Relaxed structures from a DFT study of interstitial O near the interface of amorphous Al2O3 on amorphous In3GaZn2O8

They can include metastable forms and reference structures, such as a clean host or a free molecule. Learned potentials proposed many of the starting structures, and made any amorphous part.

A periodic cell (Al52Ga10In30O159Zn20), relaxed in r2SCAN:
271
Lattice="11 0 0 0 11 0 0 0 26.1985" pbc="T T T"
O 7.541 9.476 0.244
O 0.333 10.07 0.202
In 8.229 3.515 0.403
In 2.55 3.734 0.645
O 5.536 7.16 0.616
Zn 6.952 0.246 0.812
Zn 3.609 0.335 0.777
O 9.237 5.174 0.985
Ga 5.724 5.268 1.04
In 3.46 7.446 1.087
In 9.396 9.108 1.082
O 5.975 3.188 1.15
O 1.314 7.734 1.152
O 3.851 5.21 1.411
In 0.093 6.028 1.414
Zn 0.038 2.403 1.63
O 9.17 2.23 1.704
O 3.275 9.666 1.722
O 3.296 2.032 1.91
Zn 1.342 9.725 1.947
O 1.04 3.954 2.262
O 5.853 0.109 2.417
O 9.438 7.482 2.396
O 0.862 0.774 2.563
O 8.853 10.526 2.559
O 6.543 5.623 2.729
Zn 8.476 5.708 2.699
In 5.329 2.118 2.794
O 3.94 7.253 3.14
Zn 4.126 5.189 3.417
Ga 10.319 0.079 3.521
Ga 2.34 1.528 3.462
Zn 8.866 2.726 3.528
In 4.297 9.442 3.544
O 0.564 6.493 3.588
O 0.232 9.421 3.603
O 7.16 1.965 3.927
O 9.453 4.498 3.999
Ga 10.195 7.721 4.105
In 7.274 10.695 4.133
O 3.565 0.361 4.243
O 4.717 3.53 4.207
Zn 2.305 7.106 4.246
O 6.166 8.916 4.19
In 0.655 4.418 4.305
In 6.447 6.874 4.529
O 10.052 1.512 4.594
O 2.646 5.279 4.805
O 1.782 2.567 4.875
O 8.554 7.125 4.998
O 2.934 8.703 5.17
Zn 1.18 9.482 5.335
O 8.879 10.161 5.537
In 6.33 2.868 5.627
O 6.894 4.975 5.648
O 10.865 8.078 5.881
Zn 4.337 0.484 6.004
O 6.375 0.484 5.967
In 8.983 4.976 6.058
O 5.118 6.843 6.146
In 3.167 3.874 6.164
O 0.124 4.831 6.295
In 9.188 1.035 6.465
Zn 1.188 1.594 6.517
O 4.525 2.341 6.592
O 8.149 2.937 6.743
In 8.901 8.399 6.825
O 1.142 10.66 6.802
In 3.868 8.164 7.036
Zn 0.411 6.552 7.065
Zn 5.883 5.473 7.263
O 10.627 1.986 7.521
O 4.329 10.22 7.498
O 9.388 6.417 7.644
O 2.134 2.841 7.723
O 1.782 7.756 7.864
O 7.172 8.698 7.929
O 4.196 4.689 8.005
In 6.47 10.728 7.964
Ga 0.908 9.466 8.155
O 8.382 0.532 8.363
In 4.01 2.538 8.68
In 7.79 2.763 8.841
O 10.16 9.155 8.766
O 5.966 1.695 8.895
O 6.832 4.838 8.879
In 0.395 3.028 9.095
O 4.427 7.874 9.073
Zn 8.645 5.597 9.233
In 3.958 10.074 9.642
O 9.446 3.851 9.696
O 1.798 9.724 9.736
O 3.325 1.032 9.939
Zn 2.317 7.581 9.866
In 6.521 8.113 9.85
In 4.812 5.24 9.964
In 9.319 0.083 10.145
O 6.043 10.152 10.112
Ga 10.149 8.066 10.322
O 10.895 1.355 10.393
O 1.83 3.792 10.377
O 8.502 7.2 10.391
O 0.547 6.962 10.633
Zn 1.58 0.479 10.659
O 4.622 3.277 10.687
O 7.967 1.656 10.849
Zn 5.938 1.62 10.893
O 3.219 6.261 11.018
O 6.044 6.46 11.158
O 3.588 8.887 11.443
O 9.851 9.523 11.511
Ga 3.005 2.877 11.578
In 9.24 2.943 11.833
In 1.404 5.359 11.828
Zn 7.902 6.368 12.119
O 3.574 10.141 12.247
O 2.096 1.434 12.3
O 10.835 4.03 12.407
In 4.53 7.235 12.417
O 7.962 4.521 12.602
O 5.396 1.272 12.693
O 6.109 8.574 12.768
O 2.924 4.199 12.859
Zn 5.547 10.388 12.867
O 10.01 1.417 13.299
Ga 9.883 8.984 13.291
O 8.661 7.592 13.475
Ga 0.832 1.479 13.586
O 0.575 8.393 13.772
In 2.383 9.446 13.779
O 0.872 5.701 14.007
Al 10.931 4.254 14.133
O 3.389 7.581 14.052
Ga 5.91 2.084 14.226
O 5.677 3.928 14.262
Al 7.536 4.239 14.292
Zn 3.821 4.448 14.438
O 7.708 2.446 14.518
O 1.291 0.02 14.626
In 7.105 8.509 14.602
O 0.922 2.927 14.723
O 6.385 10.488 14.708
O 9.392 9.935 14.826
O 9.428 4.535 15.025
Al 0.704 7.093 14.978
In 9.137 1.08 15.215
O 7.26 5.735 15.361
O 3.011 9.401 15.809
O 5.242 1.592 15.946
O 4.024 5.792 15.936
O 10.171 7.277 15.886
Al 3.612 7.652 15.91
Al 8.946 5.987 15.973
O 5.588 7.701 15.97
O 1.885 6.895 16.242
Al 6.15 0.088 16.323
O 3.003 3.545 16.278
Al 9.734 8.99 16.327
Al 1.78 10.578 16.325
Al 5.749 5.872 16.407
Al 1.196 2.669 16.472
O 8.048 8.49 16.638
O 10.375 2.089 16.681
Al 2.354 5.209 16.72
O 7.836 0.406 16.823
O 2.032 1.196 16.925
Al 4.528 2.882 16.974
O 0.245 9.763 16.973
O 0.641 4.325 17.061
O 5.718 4.199 17.234
Al 9.755 3.589 17.416
O 5.466 9.873 17.409
O 8.868 5.174 17.543
Al 6.507 8.3 17.507
O 8.018 2.902 17.844
O 3.821 7.78 17.891
O 6.599 6.43 17.979
Al 7.243 4.475 18.13
O 2.552 10.304 18.256
Al 7.898 1.25 18.369
Al 4.049 9.442 18.358
O 4.183 2.067 18.477
O 2.53 5.326 18.473
Al 0.799 9.658 18.713
Al 2.518 1.183 18.753
O 1.41 2.609 18.891
Al 2.674 6.99 18.974
Al 1.084 4.401 19.11
O 6.44 0.638 19.175
O 10.167 3.521 19.203
O 1.296 8.034 19.18
O 6.79 8.579 19.26
O 10.117 9.126 19.306
O 9.3 0.926 19.401
O 0.009 5.787 19.452
O 0.742 0.24 19.607
Al 10.858 1.891 19.589
Al 7.18 6.848 19.704
O 7.471 4.776 19.883
Al 10.63 7.47 19.927
Al 5.05 1.587 19.987
Al 9.404 5.072 19.97
O 8.89 6.843 20.053
O 4.494 9.405 20.15
Al 6.344 10.036 20.299
Al 9.451 10.394 20.292
O 3.324 0.929 20.43
O 3.391 6.822 20.572
O 1.794 4.366 20.934
O 5.893 6.432 20.876
O 5.889 2.875 20.976
O 7.936 10.248 21.082
O 0.389 1.939 21.328
Al 6.105 4.677 21.324
Al 4.79 7.81 21.303
O 5.539 0.406 21.399
Al 0.911 0.225 21.511
Al 3.756 10.52 21.499
O 9.813 4.664 21.645
O 0.12 7.453 21.64
O 2.039 9.859 21.564
Al 2.912 5.539 21.672
O 10.368 10.435 21.777
O 6.13 8.823 21.977
Al 1.342 3.133 22.112
O 4.331 4.606 22.213
Al 6.481 1.714 22.309
Al 1.666 8.188 22.405
Al 0.085 5.781 22.544
O 3.591 8.312 22.592
O 8.143 2.308 22.691
Al 7.518 9.599 22.667
O 7.151 4.878 22.831
O 1.859 6.343 22.837
O 2.735 2.44 23.014
Al 8.787 4.112 22.983
O 3.95 10.939 23.31
O 0.613 4.081 23.358
O 0.994 0.445 23.46
Al 4.115 3.426 23.519
O 8.928 8.905 23.489
Al 10.395 10.002 23.462
O 7 0.102 23.577
O 5.559 2.412 23.69
O 9.78 5.896 23.784
Al 2.629 0.891 23.903
O 0.703 8.826 23.87
O 4.954 6.442 24.081
Al 6.502 5.769 24.239
Al 4.1 7.916 24.215
Al 8.513 1.514 24.262
Al 9.195 7.382 24.434
Al 5.383 10.806 24.357
O 9.798 0.33 24.586
O 9.309 3.364 24.604
O 5.345 9.102 24.824
O 7.503 7.114 24.855
Al 0.032 3.866 24.984
O 3.976 3.394 25.301
O 2.773 8.053 25.343
Al 0.506 0.617 25.367
O 2.326 0.641 25.579
Al 5.655 2.589 25.593
O 6.551 4.602 25.57
Al 0.981 8.413 25.627
O 7.43 1.787 25.654
O 5.161 0.77 25.831
O 10.224 7.774 25.804
Al 6.506 8.218 25.838
O 0.427 2.342 25.866
O 1.001 4.965 25.973

A periodic cell (Al52Ga10In30O159Zn20), relaxed in r2SCAN:
271
Lattice="11 0 0 0 11 0 0 0 26.1985" pbc="T T T"
O 7.539 9.477 0.242
O 0.334 10.073 0.206
In 8.238 3.519 0.399
In 2.551 3.741 0.64
O 5.541 7.163 0.629
Zn 6.942 0.24 0.814
Zn 3.604 0.334 0.775
O 9.222 5.182 1.013
O 5.974 3.193 1.149
Ga 5.727 5.271 1.051
In 3.462 7.448 1.101
In 9.394 9.111 1.08
O 1.313 7.736 1.159
O 3.849 5.215 1.413
In 0.083 6.036 1.418
Zn 0.041 2.42 1.623
O 9.175 2.234 1.709
O 3.272 9.668 1.73
O 3.288 2.034 1.907
Zn 1.339 9.722 1.953
O 1.038 3.971 2.267
O 5.839 0.1 2.422
O 9.436 7.492 2.404
O 0.858 0.792 2.558
O 8.84 10.524 2.562
Zn 8.452 5.727 2.72
In 5.329 2.113 2.783
O 6.521 5.629 2.758
O 3.925 7.253 3.164
Zn 4.114 5.178 3.419
Ga 10.316 0.096 3.493
Ga 2.333 1.548 3.467
Zn 8.858 2.72 3.533
O 0.559 6.507 3.611
O 0.228 9.438 3.614
In 4.28 9.449 3.56
O 7.154 1.955 3.934
O 9.429 4.496 4.012
Ga 10.181 7.731 4.115
In 7.252 10.689 4.144
O 4.711 3.518 4.183
O 6.143 8.907 4.213
O 3.526 0.36 4.26
In 0.638 4.428 4.304
Zn 2.303 7.116 4.289
O 10.04 1.497 4.602
In 6.403 6.869 4.582
O 2.646 5.283 4.823
O 1.765 2.579 4.886
O 8.531 7.115 5.002
O 2.936 8.721 5.207
Zn 1.173 9.497 5.343
In 6.293 2.873 5.614
O 8.823 10.151 5.566
O 6.839 4.985 5.698
O 10.836 8.099 5.891
Zn 4.282 0.497 6.029
O 6.304 0.473 5.96
In 8.948 4.961 6.063
In 3.104 3.913 6.227
O 0.107 4.822 6.295
O 5.119 6.891 6.261
In 9.165 1.023 6.469
Zn 1.155 1.599 6.508
O 4.482 2.379 6.582
O 8.114 2.922 6.729
In 8.86 8.387 6.834
O 1.136 10.659 6.835
Zn 0.366 6.546 7.042
In 3.88 8.255 7.101
Zn 5.841 5.463 7.342
O 10.597 2.01 7.5
O 9.347 6.399 7.648
O 4.261 10.308 7.606
O 2.107 2.821 7.758
O 1.773 7.729 7.81
O 7.126 8.699 7.944
In 6.413 10.721 7.964
O 4.146 4.699 8.09
Ga 0.892 9.423 8.144
O 8.342 0.515 8.359
In 4.006 2.499 8.663
O 10.148 9.111 8.747
In 7.771 2.751 8.831
O 5.94 1.658 8.875
O 6.817 4.778 8.918
In 0.376 2.966 9.129
Zn 8.625 5.562 9.25
O 4.365 8.028 9.194
O 9.444 3.82 9.709
Zn 2.223 7.489 9.752
O 1.801 9.569 9.765
In 6.506 8.11 9.867
In 3.94 10.071 9.868
O 3.171 1.033 9.985
In 4.747 5.13 10.104
In 9.199 0.037 10.166
O 6.072 10.173 10.174
O 10.809 1.281 10.344
Ga 10.108 8.013 10.298
O 8.447 7.182 10.383
O 1.843 3.602 10.487
O 0.462 6.833 10.532
Zn 1.342 0.228 10.64
O 4.611 3.151 10.664
Zn 5.968 1.586 10.889
O 7.94 1.659 10.85
O 3.138 6.347 10.981
O 5.949 6.459 11.14
Ga 2.993 2.376 11.427
O 9.855 9.488 11.479
In 1.393 5.284 11.775
In 9.2 2.942 11.858
O 3.735 9.501 11.983
Zn 7.815 6.403 12.136
O 2 0.943 12.3
In 4.432 7.438 12.31
O 10.85 3.973 12.399
O 7.956 4.543 12.587
O 5.337 1.168 12.651
O 3.244 4.605 12.749
O 6.226 8.491 12.696
Zn 5.549 10.287 12.778
O 3.143 3.149 13.107
O 9.985 1.383 13.268
Ga 9.925 8.96 13.276
O 8.709 7.565 13.467
Ga 0.803 1.402 13.589
In 2.457 9.568 13.637
O 0.645 8.406 13.674
O 0.9 5.66 13.962
O 3.372 7.584 14.028
Ga 5.851 2.088 14.14
Al 10.937 4.229 14.123
O 5.72 3.93 14.25
Al 7.545 4.228 14.282
O 7.687 2.409 14.416
Zn 3.938 4.569 14.513
In 7.144 8.485 14.584
O 1.258 10.966 14.65
O 0.896 2.876 14.697
O 6.355 10.43 14.659
O 9.411 9.919 14.802
Al 0.781 7.104 14.881
O 9.427 4.509 14.999
In 9.117 1.076 15.19
O 7.284 5.745 15.348
O 3.069 9.441 15.729
O 10.227 7.265 15.805
O 5.23 1.594 15.884
Al 8.982 5.99 15.937
Al 3.628 7.687 15.87
O 4.056 5.839 15.996
O 5.628 7.725 15.961
O 1.903 6.905 16.2
Al 6.128 0.082 16.254
O 3.014 3.576 16.259
Al 9.786 8.963 16.289
Al 1.814 10.556 16.311
Al 1.207 2.662 16.446
Al 5.788 5.907 16.42
O 8.106 8.47 16.634
O 10.375 2.078 16.669
Al 2.354 5.229 16.715
O 7.806 0.416 16.778
O 2.052 1.194 16.899
Al 4.545 2.891 16.935
O 0.644 4.321 17.029
O 0.276 9.737 16.966
O 5.745 4.207 17.211
Al 9.773 3.588 17.4
O 5.492 9.891 17.399
O 8.889 5.177 17.513
Al 6.552 8.328 17.494
O 8.036 2.902 17.827
O 3.824 7.803 17.873
O 6.624 6.447 17.979
Al 7.267 4.476 18.113
O 2.572 10.304 18.23
Al 7.905 1.243 18.336
Al 4.076 9.453 18.348
O 4.21 2.073 18.443
O 2.522 5.341 18.466
Al 2.541 1.19 18.72
Al 0.812 9.654 18.702
O 1.424 2.61 18.869
Al 2.694 7.003 18.964
Al 1.091 4.402 19.105
O 6.462 0.645 19.176
O 10.183 3.522 19.192
O 1.312 8.036 19.187
O 6.816 8.597 19.253
O 10.133 9.124 19.304
O 9.312 0.916 19.369
O 0.015 5.788 19.45
O 0.759 0.237 19.593
Al 10.872 1.885 19.564
Al 7.197 6.862 19.697
O 7.487 4.777 19.87
Al 10.643 7.472 19.926
Al 5.069 1.598 19.963
Al 9.414 5.072 19.969
O 8.903 6.845 20.057
O 4.512 9.414 20.145
Al 6.361 10.05 20.294
Al 9.46 10.394 20.28
O 3.347 0.937 20.398
O 3.412 6.824 20.561
O 1.807 4.364 20.924
O 5.913 6.443 20.872
O 5.896 2.887 20.965
O 7.949 10.259 21.085
O 0.401 1.938 21.309
Al 6.118 4.687 21.316
Al 4.802 7.818 21.302
O 5.55 0.419 21.394
Al 0.92 0.225 21.493
Al 3.774 10.541 21.483
O 9.82 4.662 21.644
O 0.132 7.458 21.64
O 2.06 9.871 21.563
Al 2.922 5.542 21.66
O 10.38 10.434 21.765
O 6.139 8.833 21.979
Al 1.349 3.132 22.102
O 4.341 4.612 22.209
Al 6.482 1.73 22.298
Al 1.679 8.191 22.402
Al 0.093 5.783 22.541
O 3.598 8.3 22.594
O 8.146 2.308 22.692
Al 7.53 9.604 22.665
O 7.16 4.88 22.829
O 1.868 6.34 22.829
O 2.743 2.436 23.004
Al 8.793 4.107 22.98
O 3.961 10.942 23.301
O 0.623 4.078 23.352
O 0.993 0.447 23.454
Al 4.118 3.43 23.513
O 8.942 8.91 23.486
Al 10.41 10.008 23.453
O 7.012 0.104 23.586
O 5.565 2.418 23.687
O 9.793 5.902 23.784
Al 2.631 0.886 23.893
O 0.715 8.829 23.871
O 4.962 6.44 24.095
Al 6.512 5.768 24.24
Al 4.102 7.911 24.219
Al 8.499 1.494 24.259
Al 9.203 7.387 24.431
Al 5.387 10.805 24.355
O 9.801 0.33 24.584
O 9.313 3.37 24.605
O 5.343 9.102 24.826
O 7.51 7.117 24.854
Al 0.037 3.866 24.975
O 3.978 3.396 25.296
Al 0.509 0.618 25.365
O 2.776 8.047 25.352
O 2.329 0.633 25.57
Al 5.658 2.594 25.592
O 6.558 4.606 25.575
Al 0.985 8.414 25.63
O 7.432 1.789 25.659
O 5.162 0.772 25.831
O 10.228 7.774 25.807
Al 6.506 8.215 25.836
O 0.437 2.344 25.863
O 0.993 4.967 25.976

A periodic cell (Al52Ga10In30O159Zn20, charge -1, net moment 1 μB), relaxed in r2SCAN:
271
Lattice="11 0 0 0 11 0 0 0 26.1985" pbc="T T T"
O 7.55 9.45 0.249
O 0.359 10.051 0.201
In 8.269 3.502 0.376
In 2.57 3.729 0.635
O 5.559 7.142 0.637
Zn 6.952 0.222 0.807
Zn 3.635 0.326 0.781
Ga 5.745 5.247 1.046
O 9.233 5.173 1.008
O 5.99 3.18 1.147
In 3.484 7.438 1.105
In 9.411 9.099 1.083
O 1.331 7.716 1.16
O 3.866 5.201 1.417
In 0.102 6.013 1.418
Zn 0.065 2.4 1.62
O 9.196 2.233 1.708
O 3.291 9.662 1.74
O 3.308 2.028 1.912
Zn 1.356 9.715 1.953
O 1.052 3.962 2.264
O 5.864 0.102 2.423
O 9.457 7.478 2.404
O 0.88 0.782 2.57
O 8.866 10.515 2.568
Zn 8.469 5.713 2.719
In 5.35 2.112 2.792
O 6.538 5.618 2.758
O 3.95 7.253 3.165
Zn 4.15 5.181 3.424
Ga 10.335 0.085 3.517
Ga 2.357 1.542 3.475
Zn 8.883 2.723 3.532
O 0.586 6.497 3.605
O 0.252 9.429 3.616
In 4.299 9.45 3.573
O 7.176 1.963 3.938
O 9.456 4.497 4.017
Ga 10.208 7.719 4.114
O 4.738 3.518 4.196
O 6.17 8.921 4.213
In 7.28 10.702 4.156
O 3.572 0.374 4.27
In 0.668 4.423 4.311
Zn 2.325 7.113 4.289
O 10.057 1.503 4.605
In 6.438 6.881 4.578
O 2.675 5.281 4.819
O 1.793 2.58 4.89
O 8.559 7.127 5.003
O 2.948 8.722 5.204
Zn 1.186 9.495 5.362
In 6.323 2.882 5.628
O 8.867 10.174 5.567
O 6.874 4.998 5.696
O 10.867 8.09 5.883
O 6.348 0.501 5.979
Zn 4.315 0.522 6.05
In 8.985 4.975 6.071
In 3.143 3.921 6.233
O 5.124 6.891 6.229
O 0.143 4.852 6.296
In 9.2 1.044 6.493
Zn 1.191 1.613 6.533
O 4.521 2.397 6.619
O 8.136 2.946 6.75
In 8.908 8.409 6.843
O 1.13 10.678 6.835
Zn 0.409 6.57 7.072
In 3.895 8.248 7.104
Zn 5.868 5.488 7.327
O 10.622 2.076 7.491
O 9.384 6.414 7.645
O 4.302 10.294 7.581
O 2.137 2.846 7.758
O 1.8 7.766 7.853
O 7.152 8.716 7.908
In 6.454 10.76 7.985
O 4.175 4.738 8.092
Ga 0.927 9.473 8.188
O 8.387 0.546 8.393
In 4.014 2.564 8.721
O 10.176 9.126 8.741
O 5.965 1.726 8.912
In 7.792 2.786 8.857
O 6.826 4.857 8.935
In 0.39 3.042 9.124
O 4.396 7.997 9.188
Zn 8.655 5.607 9.254
O 9.447 3.865 9.712
Zn 2.285 7.544 9.828
In 6.566 8.152 9.847
O 1.816 9.666 9.791
In 3.972 10.094 9.834
O 3.3 1.068 9.99
In 4.809 5.257 10.082
O 6.103 10.191 10.115
In 9.264 0.105 10.222
O 10.892 1.331 10.34
Ga 10.156 8.071 10.322
O 1.825 3.799 10.413
O 8.501 7.219 10.378
O 0.53 6.927 10.6
Zn 1.541 0.447 10.651
O 4.619 3.284 10.722
Zn 5.955 1.635 10.911
O 7.961 1.706 10.866
O 3.21 6.366 11.079
O 6.014 6.569 11.19
O 9.878 9.526 11.503
Ga 2.983 2.825 11.592
In 9.21 3 11.884
In 1.423 5.389 11.892
O 3.663 9.507 11.896
Zn 7.872 6.408 12.134
O 2.081 1.351 12.309
O 10.813 4.092 12.428
In 4.49 7.536 12.353
O 7.944 4.561 12.611
O 5.38 1.292 12.69
O 6.178 8.709 12.793
O 2.918 4.167 12.852
Zn 5.343 10.415 12.907
O 9.952 1.431 13.259
Ga 9.948 8.943 13.3
O 8.688 7.587 13.435
Ga 0.764 1.492 13.56
In 2.439 9.547 13.617
O 0.645 8.405 13.729
O 0.873 5.756 14.049
O 3.361 7.61 14.032
Ga 5.962 2.117 14.211
O 5.71 3.959 14.232
Al 10.922 4.316 14.161
Al 7.567 4.304 14.324
Zn 3.872 4.502 14.384
O 7.741 2.507 14.54
O 0.95 2.964 14.649
In 7.221 8.654 14.582
O 4.131 10.473 14.584
O 1.203 10.998 14.551
O 9.37 9.896 14.765
O 6.728 10.73 14.822
Al 0.67 7.173 15.032
O 9.433 4.61 15.07
In 9.017 0.995 15.19
O 7.263 5.775 15.368
Al 5.308 10.883 15.839
O 5.178 1.652 15.873
O 4.043 5.783 15.923
O 10.164 7.376 15.944
Al 3.605 7.62 15.856
O 5.536 7.763 15.895
O 2.831 9.325 15.899
Al 8.924 6.118 16.041
Al 1.644 10.621 16.236
O 2.997 3.554 16.258
O 1.898 6.887 16.252
Al 1.219 2.663 16.39
Al 5.77 5.905 16.398
Al 9.522 9.341 16.515
O 10.429 2.094 16.553
O 7.991 8.36 16.59
Al 2.358 5.205 16.7
O 2.076 1.191 16.869
Al 4.529 2.912 16.931
O 0.66 4.301 17.05
O 0.24 9.822 16.996
O 8.63 10.932 17.043
O 5.748 4.189 17.2
Al 9.782 3.55 17.317
O 5.327 9.925 17.326
Al 6.421 8.346 17.434
O 8.825 5.101 17.542
O 8.043 2.711 17.696
O 6.527 6.495 17.938
O 3.818 7.78 17.897
Al 7.274 4.273 18.087
Al 8.03 1.039 18.281
O 2.539 10.349 18.346
O 4.231 2.078 18.436
Al 4.001 9.436 18.39
O 2.531 5.303 18.459
Al 2.59 1.206 18.709
Al 0.799 9.661 18.708
O 1.419 2.555 18.911
Al 2.664 6.972 18.95
O 6.506 0.579 19.113
O 10.173 3.493 19.137
Al 1.072 4.368 19.061
O 1.294 8.028 19.172
O 6.762 8.618 19.187
O 10.095 9.104 19.278
O 0.005 5.765 19.425
O 9.273 0.982 19.545
Al 10.854 1.874 19.622
Al 7.155 6.871 19.597
O 0.635 0.174 19.689
O 7.46 4.687 19.817
Al 5.127 1.564 19.92
Al 9.386 5.042 19.897
Al 10.612 7.452 19.885
O 8.862 6.809 19.979
O 4.511 9.398 20.163
Al 6.392 10.043 20.252
Al 9.519 10.398 20.303
O 3.392 0.942 20.393
O 3.399 6.814 20.548
O 5.919 6.427 20.824
O 5.901 2.865 20.947
O 1.802 4.35 20.912
O 7.979 10.161 21.061
Al 6.135 4.673 21.266
Al 4.802 7.802 21.284
O 5.604 0.399 21.366
O 0.405 1.924 21.359
Al 0.897 0.202 21.549
Al 3.785 10.543 21.468
O 9.799 4.652 21.597
Al 2.918 5.528 21.64
O 0.111 7.446 21.608
O 2.072 9.871 21.588
O 10.369 10.395 21.835
O 6.132 8.79 22.003
Al 1.374 3.123 22.1
O 4.346 4.606 22.192
Al 6.496 1.727 22.273
Al 1.674 8.17 22.384
Al 0.078 5.765 22.492
O 3.594 8.257 22.593
Al 7.538 9.557 22.644
O 8.158 2.285 22.688
O 7.162 4.858 22.803
O 1.849 6.322 22.802
O 2.761 2.431 23.013
Al 8.804 4.087 22.957
O 0.616 4.066 23.331
O 3.993 10.937 23.288
O 1.021 0.435 23.487
Al 4.141 3.426 23.501
O 8.924 8.863 23.515
Al 10.386 9.945 23.5
O 7.043 0.07 23.583
O 5.583 2.405 23.674
O 9.791 5.875 23.757
Al 2.665 0.878 23.9
O 0.718 8.792 23.875
O 4.965 6.406 24.119
Al 8.495 1.442 24.243
Al 6.519 5.734 24.224
Al 4.113 7.884 24.212
Al 5.415 10.778 24.345
Al 9.206 7.341 24.444
O 9.809 0.297 24.602
O 9.325 3.358 24.594
O 5.354 9.077 24.829
O 7.516 7.07 24.87
Al 0.051 3.846 24.958
O 3.999 3.384 25.29
Al 0.536 0.6 25.354
O 2.794 8.029 25.356
O 2.361 0.628 25.58
Al 5.68 2.584 25.582
O 6.571 4.568 25.559
Al 1.003 8.386 25.631
O 7.449 1.767 25.654
O 5.185 0.753 25.818
O 10.239 7.748 25.81
Al 6.519 8.188 25.835
O 0.451 2.326 25.857
O 1.005 4.946 25.967
